CHC* → C2* + H* on Ru(10-11) by r2SCAN+rVV10//rev-vdW-DF2 (remark: the same calculation in rev-vdW-DF2 missed its lab check) → energy barrier for the surface reaction from the adsorbed initial state 1.44 eV